DFT results

Compound; Symmetry; Case; Theory; Remark; Result
Al3CuLa3Si2; P31m; Ga on the Si site (Ga_Si), 1 in 6; DFT-r2SCAN; -; "lattice constant a 7.249 Å; lattice constant c 4.406 Å; mean distance from the doped site to its 9 nearest neighbours 3.050 Å; change in volume per atom 0.640 %"
Zr2HfS6; P-31m; sheet, 1 layer; HSEsol; -; ionization energy 7.06 eV
Mg4CaBa5; P4/mmm; (101) surface plane, 16.7 Å film; DFT-r2SCAN; -; surface energy 0.51 J/m2
4H-NbSe2; P-6m2; As substituting for Se (site 4 of 4), 1 in 24; PET-MAD-S 1.6 (machine-learned potential); doubtful: it includes the strain energy of another functional's geometry; substitution energy 1.44 eV
AgBrCl; Cm; sheet, 1 layer; rVV10; -; cleavage energy 0.38 J/m2
Pb3SnSe4; Cmmm; -; DFT-r2SCAN; -; "lattice constant a 8.689 Å; lattice constant b 12.28 Å; lattice constant c 4.341 Å"
ZnPt3Ca2; R-3m; -; DFT-HSE06; -; density of states within about 0.4 eV of the Fermi level 0.277 states/eV per atom
Nb3LiO8; P2_1/m; Cd on the Li site (Cd_Li), 1 in 4; DFT-r2SCAN; doubtful; substitution energy 3.40 eV
AlPt4Sc2Ge; Amm2; neutral antisite Al on the Pt sublattice (Al_Pt) (next to 1 Al, 2 Ge, 4 Pt and 4 Sc), 24-atom cell, from the pure elements; rSCAN; doubtful: it includes the strain energy of another functional's geometry; formation energy 1.11 eV
Ga6ScY2; P6/mmm; (10-10) surface plane, 12.7 Å film; DFT-r2SCAN; doubtful: it includes the strain energy of another functional's geometry; surface energy 1.16 J/m2
CdAgLaP2; P3m1; neutral antisite Cd on the P sublattice (Cd_P) (next to 1 Ag, 3 Cd and 3 La), 30-atom cell; DFT-HSE06; -; "calculated widest gap near the Fermi level 0.357 eV; calculated gap between filled and empty levels 0.000 eV"
Cu4MnSc5; P4/mmm; (110) surface plane, 4.5 Å film; DFT-PBEsol; -; work function 3.47 eV
AlAuSr2; R3m; (11-20) surface plane, 9.0 Å film; DFT-r2SCAN; -; "mean distance to the nearest neighbour 2.871 Å; distance between the film's outermost nuclei 6.944 Å; shortest distance between two atoms 2.529 Å"
InBaO3; Pm-3m; Hg on the In site (Hg_In), 1 in 7; DFT-r2SCAN; -; density of states within about 0.4 eV of the Fermi level 0.740 states/eV per atom
NiRu3Sc2; R-3m; Zr on the Sc site (Zr_Sc), 1 in 8; HSE12s; -; density of states within about 0.4 eV of the Fermi level 0.458 states/eV per atom
RuHf2; I4/mmm; -; DFT-PBEsol; -; density of states within about 0.4 eV of the Fermi level 0.963 states/eV per atom
rock-salt InAs; Fm-3m; Ag substituting for In, 1 in 16; DFT-HSE06; doubtful: this method may have relaxed the cell to another structure than the given one; substitution energy 0.69 eV
Al2Cu8NiRu; P3m1; Au on the Ni site (Au_Ni), 1 in 4; DFT-PBEsol; -; substitution energy 0.43 eV
In2Ir; Fm-3m; neutral Ir self-interstitial (Ir_i), 24-atom cell, Ir-rich; optB88-vdW; doubtful: it includes the strain energy of another functional's geometry; formation energy 0.20 eV
Cu2ZnSnS4; I-42m; Bi substituting for S, 1 in 16; DFT-HSE06; -; calculated gap between filled and empty levels 0.000 eV
In4ZnCa5; P4/mmm; -; PET-OMat-S (machine-learned potential); doubtful: it relaxed to a cell whose proportions differ from the given one's by over 8%; "elastic constant C44 34.59 GPa; Poisson's ratio (Hill average) 0.268; longitudinal speed of sound in a polycrystal 3.614 km/s; transverse speed of sound in a polycrystal 2.035 km/s; elastic Debye temperature 222.1 K"
W2Ta2C3Si; C2/m; (010) surface plane, 6.1 Å film; HSE12s; -; work function 4.65 eV
Sn2In3RhSc3; P-62m; -; DFT-PBEsol; -; "elastic constant C33 125.0 GPa; elastic constant C44 55.74 GPa; Poisson's ratio (Hill average) 0.277; longitudinal speed of sound in a polycrystal 4.501 km/s; transverse speed of sound in a polycrystal 2.499 km/s; elastic Debye temperature 298.9 K"
BaSrSe2O6; R-3; Sb substituting for Se, 1 in 8; DFT-HSE06; doubtful: the result may have an error that comes from the set-up or the analysis; largest spin moment on one atom 0.156 μB